DFT results

We ran r²SCAN+rVV10 on polar o-HfO2 with 3.12% of the cations replaced by Ba and 1.56% of the O sites left vacant as compensation ((001) film, -2% biaxial strain, one Hf31BaO63 SQS) and found that its effective coordination number of barium is 6.9, its mean bond distance of Ba to its bonded neighbours is 2.573 Å, its effective coordination number of hafnium is 6.7, its mean bond distance of Hf to its bonded neighbours is 2.113 Å, its effective coordination number of oxygen is 3.3 and its mean bond distance of O to its bonded neighbours is 2.113 Å.
When polar orthorhombic (Pca21) ZrO2 with Ba on 3.12% of the cation sites and compensating vacancies on 1.56% of the O sites ((001) film at +2% biaxial strain, one quasi-random Zr31BaO63 cell) is calculated with r²SCAN+rVV10, the effective coordination number of barium is 7.0, the mean bond distance of Ba to its bonded neighbours is 2.619 Å, the effective coordination number of zirconium is 6.4, the mean bond distance of Zr to its bonded neighbours is 2.152 Å, the effective coordination number of oxygen is 3.2 and the mean bond distance of O to its bonded neighbours is 2.153 Å.